Calculated properties

gaseous SiH3CH2SiH2Me, name: 1,3-disilabutane by binary-encounter-Bethe (BEB) theory on G0W0 levels//ωB97X-D3(BJ) (remark: not checked against measurements) -> total EI cross section (12 eV) 0.195 Å², total EI cross section (15 eV) 2.03 Å², total EI cross section (20 eV) 5.85 Å², total EI cross section (30 eV) 11.0 Å², total EI cross section (50 eV) 14.4 Å², total EI cross section (70 eV) 14.8 Å²
gaseous SbH2(OiPr), name: dihydrido(isopropoxo)antimony by binary-encounter-Bethe (BEB) theory on Hartree-Fock orbitals with an ωB97M-V threshold (remark: not checked against measurements) -> total EI cross section (12 eV) 0.717 Å², total EI cross section (15 eV) 2.19 Å²
gaseous SnF2Br2, name: dibromodifluorotin by binary-encounter-Bethe (BEB) theory on G0W0 levels//ωB97X-D3(BJ) (remark: not checked against measurements) -> total EI cross section (12 eV) 0.0180 Å², total EI cross section (15 eV) 1.40 Å², total EI cross section (20 eV) 4.39 Å², total EI cross section (30 eV) 8.55 Å², total EI cross section (50 eV) 12.0 Å², total EI cross section (70 eV) 12.8 Å²
gaseous C2HF, name: fluoroacetylene by binary-encounter-Bethe (BEB) theory on G0W0 levels//ωB97X-D3(BJ) (remark: not checked against measurements) -> total EI cross section (12 eV) 0.102 Å², total EI cross section (15 eV) 0.614 Å², total EI cross section (20 eV) 1.43 Å², total EI cross section (30 eV) 3.00 Å², total EI cross section (50 eV) 4.50 Å², total EI cross section (70 eV) 4.98 Å²